Simulation summary

CuAl2(001) (θ phase, Al termination) with S on one top-plane Al site / rev-vdW-DF2 (remark: metastable, as the impurity lies lower away from the site) / vertical position of S above the clean surface's outermost atoms 0.22 Å / S offset from the lattice site 0.31 Å / distance from the sulfur atom to its nearest aluminum neighbor 2.38 Å / distance from the sulfur atom to its nearest copper neighbor 2.45 Å / Bader charge of the sulfur atom -1.06 e / Δr_max (host atoms) 0.55 Å
S in place of one Si atom 4.5 Å below the Si-terminated IrSi(011) surface, axes b < a < c / rev-vdW-DF2 (remark: a whole plane shifted sideways, so it may depend on the slab's size) / vertical position of S above the clean surface's outermost atoms -4.43 Å / S offset from the lattice site 0.28 Å / distance from the sulfur atom to its nearest iridium neighbor 2.38 Å / distance from the sulfur atom to its nearest silicon neighbor 2.87 Å / Bader charge of the sulfur atom -0.30 e / Δr_max (host atoms) 0.37 Å
sulfur atom adsorbed on the Si termination of CoSi2(111), 2.0 S atoms/nm², most stable site / rev-vdW-DF2 / vertical position of S above the clean surface's outermost atoms 1.47 Å / distance from the sulfur atom to its nearest cobalt neighbor 2.29 Å / distance from the sulfur atom to its nearest silicon neighbor 2.32 Å / Bader charge of the sulfur atom -0.89 e
substitutional S on one Si site 0.5 Å below the Si-terminated (112) surface of tetragonal MoSi2 / rev-vdW-DF2 (remark: metastable, as a structure with a displaced host atom lies lower) / vertical position of S above the clean surface's outermost atoms -0.47 Å / S offset from the lattice site 0.07 Å / distance from the sulfur atom to its nearest molybdenum neighbor 2.50 Å / distance from the sulfur atom to its nearest silicon neighbor 2.58 Å / Bader charge of the sulfur atom -0.79 e / Δr_max (host atoms) 0.52 Å
single S-for-Rh substitution 0.2 Å under the mixed Al–Rh termination of RhAl(110), S relaxes off the site / rev-vdW-DF2 (remark: metastable, as the impurity lies lower away from the site) / vertical position of S above the clean surface's outermost atoms 1.27 Å / S offset from the lattice site 1.84 Å / distance from the sulfur atom to its nearest rhodium neighbor 2.40 Å / distance from the sulfur atom to its nearest aluminum neighbor 2.44 Å / Bader charge of the sulfur atom -1.11 e / Δr_max (host atoms) 0.12 Å
S in place of one Ir atom 4.6 Å below the stepped Ir(211) surface / rev-vdW-DF2 / vertical position of S above the clean surface's outermost atoms -5.07 Å / S offset from the lattice site 0.54 Å / distance from the sulfur atom to its nearest iridium neighbor 2.35 Å / Bader charge of the sulfur atom -0.13 e / Δr_max (host atoms) 0.07 Å
S in place of one Rh atom in the top plane of the stepped Rh(211) surface / rev-vdW-DF2 / vertical position of S above the clean surface's outermost atoms -0.23 Å / S offset from the lattice site 0.29 Å / distance from the sulfur atom to its nearest rhodium neighbor 2.41 Å / Bader charge of the sulfur atom -0.37 e / Δr_max (host atoms) 0.11 Å
Al-terminated Al3Ta(110) surface with one Al atom at 4.0 Å depth replaced by S / rev-vdW-DF2 / vertical position of S above the clean surface's outermost atoms -3.97 Å / S offset from the lattice site 0.00 Å / distance from the sulfur atom to its nearest tantalum neighbor 2.48 Å / distance from the sulfur atom to its nearest aluminum neighbor 2.91 Å / Bader charge of the sulfur atom -1.28 e / Δr_max (host atoms) 0.23 Å
subsurface S interstitial in NiSi(111) (Ni/Si termination), axes b < a < c, 1.3 S atoms/nm², most stable site up to 2.15 Å deep / rev-vdW-DF2 (remark: a whole plane shifted sideways, so it may depend on the slab's size; metastable, as a structure with a displaced host atom lies over 1 eV lower) / vertical position of S above the clean surface's outermost atoms -2.15 Å / distance from the sulfur atom to its nearest silicon neighbor 2.10 Å / distance from the sulfur atom to its nearest nickel neighbor 2.10 Å / Bader charge of the sulfur atom -0.97 e
sulfur incorporated substitutionally at one lattice site 1.7 Å into ferromagnetic nickel from its (100) surface, S relaxes off the site / rev-vdW-DF2 (remark: metastable, as the impurity lies over 1 eV lower away from the site) / vertical position of S above the clean surface's outermost atoms -0.55 Å / S offset from the lattice site 1.21 Å / distance from the sulfur atom to its nearest nickel neighbor 2.07 Å / Bader charge of the sulfur atom -0.49 e / change in the slab's magnetic moment -2.3 μB / Δr_max (host atoms) 0.65 Å
S adsorbed on Al/Sc-terminated Al3Sc(111), 1.1 S atoms/nm², most stable site / rev-vdW-DF2 / vertical position of S above the clean surface's outermost atoms 1.55 Å / distance from the sulfur atom to its nearest aluminum neighbor 2.35 Å / distance from the sulfur atom to its nearest scandium neighbor 2.47 Å / Bader charge of the sulfur atom -1.41 e
S in place of one Al atom in the top plane of the Al(111) surface, S relaxes off the site / rev-vdW-DF2 (remark: metastable, as the impurity lies lower away from the site) / vertical position of S above the clean surface's outermost atoms 1.45 Å / S offset from the lattice site 2.37 Å / distance from the sulfur atom to its nearest aluminum neighbor 2.33 Å / Bader charge of the sulfur atom -1.54 e / Δr_max (host atoms) 0.98 Å